Calculated properties

MS-B86bl run on monoclinic TaZrHfTiSe8 in Cm (remark: doubtful: it includes the strain energy of another functional's geometry) finished: ΔE_f = -1.09 eV/atom